Crystal	Space group	System	Method	Result
NiPtZn₂	Pmmm, no. 47	-	PET-OMat-S (machine-learned potential)	average volume per atom 13.4 Å³ per atom
TaSe2	P63/mmc	sheet, 2 layers	r2SCAN meta-GGA	D(E) averaged from about 0.2 eV below to about 0.2 eV above EF 0.770 states/eV per atom